Calculated properties

LaSi3 (space group Pm-3m, cubic)
functional: DFT (PBEsol)
calculated VBM–CBM gap: 0.00 eV

TiVO4 (space group Cmmm, orthorhombic)
functional: DFT (PBEsol)
calculated VBM–CBM gap: 0.00 eV